According to DFT-r2SCAN, tetragonal Sr2CaPd4Ga3 (P-4m2) has an interband ε2 (3 eV) of 8.1 and an interband ε2 (5 eV) of 4.5.
At the DFT-r2SCAN level, tetragonal Zr6MoZn (I4/mmm) shows an interband ε2 (0.5 eV) of 90, an interband ε2 (0.75 eV) of 66, an interband ε2 (1 eV) of 52, an interband ε2 (1.25 eV) of 44, an interband ε2 (1.5 eV) of 32 and an interband ε2 (2 eV) of 22.
At the DFT-r2SCAN level, tetragonal Ti6MoRu (I4/mmm) shows an interband ε2 (0.5 eV) of 83, an interband ε2 (0.75 eV) of 64, an interband ε2 (1 eV) of 37, an interband ε2 (1.25 eV) of 26, an interband ε2 (1.5 eV) of 22 and an interband ε2 (2 eV) of 27.
At the DFT-r2SCAN level, YCu9Ag2 (R-3m) shows an interband ε2 (3 eV) of 9.8 and an interband ε2 (5 eV) of 4.6.
At the r2SCAN+rVV10 level, Ti2SeS3 (R-3m) shows an interband ε2 (0.5 eV) of 4.7, an interband ε2 (0.75 eV) of 9.7, an interband ε2 (1 eV) of 8.6, an interband ε2 (1.25 eV) of 9.5, an interband ε2 (1.5 eV) of 14 and an interband ε2 (2 eV) of 15.
According to DFT-r2SCAN, Zr4NiPt (I422) has an interband ε2 (0.5 eV) of 127, an interband ε2 (0.75 eV) of 82, an interband ε2 (1 eV) of 50, an interband ε2 (1.25 eV) of 40, an interband ε2 (1.5 eV) of 29 and an interband ε2 (2 eV) of 22.
At the DFT-r2SCAN level, monoclinic Mg13Ir (C2/m) shows an interband ε2 (0.5 eV) of 86, an interband ε2 (0.75 eV) of 73, an interband ε2 (1 eV) of 74, an interband ε2 (1.25 eV) of 58, an interband ε2 (1.5 eV) of 39 and an interband ε2 (2 eV) of 21.
At the DFT-r2SCAN level, hexagonal Mg5Al (P-62m) shows an interband ε2 (0.5 eV) of 189, an interband ε2 (0.75 eV) of 95, an interband ε2 (1 eV) of 59, an interband ε2 (1.25 eV) of 43, an interband ε2 (1.5 eV) of 29 and an interband ε2 (2 eV) of 11.
At the DFT-r2SCAN level, tetragonal Zr2InGa2 (P4/mbm) shows an interband ε2 (0.5 eV) of 36, an interband ε2 (0.75 eV) of 32, an interband ε2 (1 eV) of 27, an interband ε2 (1.25 eV) of 24, an interband ε2 (1.5 eV) of 23 and an interband ε2 (2 eV) of 20.
At the DFT-r2SCAN level, monoclinic Li4Yb3Ge2N6 (C2/m) shows an interband ε2 (3 eV) of 1.5 and an interband ε2 (5 eV) of 5.9.
According to DFT-r2SCAN, monoclinic HfZr3S6 (C2/m) has an interband ε2 (3 eV) of 5.0 and an interband ε2 (5 eV) of 8.1.
According to DFT-r2SCAN, MoRh7 (Fm-3m) has an interband ε2 (3 eV) of 19 and an interband ε2 (5 eV) of 4.9.
At the DFT-r2SCAN level, Sr2RhAuC (P4/mmm) shows an interband ε2 (0.5 eV) of 5.8, an interband ε2 (0.75 eV) of 7.8, an interband ε2 (1 eV) of 7.1, an interband ε2 (1.25 eV) of 9.2, an interband ε2 (1.5 eV) of 11 and an interband ε2 (2 eV) of 14.
According to DFT-r2SCAN, orthorhombic ScPtAg (Cmcm) has an interband ε2 (3 eV) of 8.4 and an interband ε2 (5 eV) of 11.
At the DFT-r2SCAN level, rhombohedral Y4MgRuZn2 (R-3m) shows an interband ε2 (3 eV) of 11 and an interband ε2 (5 eV) of 6.5.
According to DFT-r2SCAN, Nb3Zn (Pm-3m) has an interband ε2 (0.5 eV) of 36, an interband ε2 (0.75 eV) of 35, an interband ε2 (1 eV) of 30, an interband ε2 (1.25 eV) of 27, an interband ε2 (1.5 eV) of 25 and an interband ε2 (2 eV) of 27.
According to DFT-r2SCAN, URu6P4 (P-6m2) has an interband ε2 (0.5 eV) of 44, an interband ε2 (0.75 eV) of 34, an interband ε2 (1 eV) of 34, an interband ε2 (1.25 eV) of 36, an interband ε2 (1.5 eV) of 29 and an interband ε2 (2 eV) of 24.
At the DFT-r2SCAN level, orthorhombic ScPtGe (Pnma) shows an interband ε2 (0.5 eV) of 33, an interband ε2 (0.75 eV) of 21, an interband ε2 (1 eV) of 24, an interband ε2 (1.25 eV) of 22, an interband ε2 (1.5 eV) of 18 and an interband ε2 (2 eV) of 12.
At the DFT-r2SCAN level, orthorhombic Nd3NiGa10 (Pmmm) shows an interband ε2 (3 eV) of 22 and an interband ε2 (5 eV) of 9.3.
At the DFT-r2SCAN level, orthorhombic Y4SbS2 (Cmcm) shows an interband ε2 (0.5 eV) of 50, an interband ε2 (0.75 eV) of 47, an interband ε2 (1 eV) of 28, an interband ε2 (1.25 eV) of 18, an interband ε2 (1.5 eV) of 13 and an interband ε2 (2 eV) of 9.9.
According to DFT-r2SCAN, orthorhombic Zr4Ni3Ir (Pmm2) has an interband ε2 (0.5 eV) of 87, an interband ε2 (0.75 eV) of 58, an interband ε2 (1 eV) of 42, an interband ε2 (1.25 eV) of 32, an interband ε2 (1.5 eV) of 28 and an interband ε2 (2 eV) of 22.
According to DFT-r2SCAN, FeNi2Ir (Pmmn) has an interband ε2 (0.5 eV) of 47, an interband ε2 (0.75 eV) of 60, an interband ε2 (1 eV) of 48, an interband ε2 (1.25 eV) of 44, an interband ε2 (1.5 eV) of 41 and an interband ε2 (2 eV) of 39.
According to DFT-r2SCAN, ScRh4PdGa2 (P4/mmm) has an interband ε2 (3 eV) of 16 and an interband ε2 (5 eV) of 9.3.
According to DFT-r2SCAN, hexagonal Ca3ZnGa3Ge2 (P-62m) has an interband ε2 (0.5 eV) of 12, an interband ε2 (0.75 eV) of 13, an interband ε2 (1 eV) of 30, an interband ε2 (1.25 eV) of 43, an interband ε2 (1.5 eV) of 33 and an interband ε2 (2 eV) of 38.